DFT results

| Compound | Case | Theory | Distance between the Mo-N neighbours that the load stretches most (at the highest stress) [Å] | Radius of the largest void, to the nearest nucleus, at the highest stress [angstrom] | Maximum interatomic lateral slip at the point of maximum stress [angstrom] |
|---|---|---|---|---|---|
| interstitial N at the Σ5 (310)[001] symmetric tilt grain boundary in bcc Mo | one N atom per 0.31 nm² of boundary, pulled along its normal at 0 K with the lateral lattice held, 52-site bicrystal 5.2 Å across at its narrowest with boundaries 13 Å apart, strain counted from the clean bicrystal's length | r²SCAN | 2.58 | 2.1 | 0.2 |